| Compound | Theory | ΔE_f [eV per atom] |
|---|---|---|
| chalcopyrite CuAlS₂ | LDA | -0.9 |